Computed values

Q: What does r2SCAN give for orthorhombic NiRhIr₂ in Pmm2, no. 25?
A: The field gradient's asymmetry (Rh) is 0.66.